| compound | case | method | remark | result |
|---|---|---|---|---|
| polar Pca2₁ phase of ZrO2 with 18.8 cat.% Ho and compensating vacancies on 4.69% of O sites | stress-free, Zr26Ho6O61 SQS supercell, one configuration | r2SCAN+rVV10 | the polar phase is strongly distorted; a more distorted form of the stress-free polar phase is lower | ρ 6.489 g/cc; ω_eff of the polar phonons 261 cm-1 |
| a-HfO2 with OH coverage of 6.7 nm⁻² | Si atom (bonded to 2 C and 2 Cl, and to O of the surface) of intact adsorbed SiMe2Cl2, at a coverage of 0.84/nm² | r2SCAN ΔSCF on r2SCAN+rVV10 geometries | its lab check passed, but had no case like this; one small patch, and a learned potential made the glass; at best metastable, as a reacted form is lower; a bond of the surface opens | EB(Si 2p3/2) (adsorbate-free surface E_vac = 0, calibrated to one experimental line) 106.37 eV |